Simulation summary

Calculations on Ta3Cu2 [I4/mmm] with vdW-DF3-opt1 yield a density of states within about 0.2 eV of the Fermi energy of 0.584 states/eV per atom.